Calculated properties

## monoclinic nickel diphosphide
r²SCAN results
minimum distance from Ni to any other atom: 2.193 Å